Calculated properties

| crystal | space group | case | method | remark | binding energy Eb between the vacancy and the He interstitial (zero-point vibrations omitted, positive if binding is favourable) [eV] | trapping energy of interstitial helium at the vacancy (positive if trapping is favourable, including r2SCAN zero-point energy) [eV] |
|---|---|---|---|---|---|---|
| Ni₂Al₃ | No. 164 | He at a vacancy trap on the Al sublattice, symmetry-distinct Al site of lowest energy, 5 He–Ni and 3 He–Al contacts | r²SCAN+rVV10 on rescaled r²SCAN geometries | not checked against measurements; a lower form may have been missed; includes the vacancy's move to another kind of site | 0.10 | 0.14 |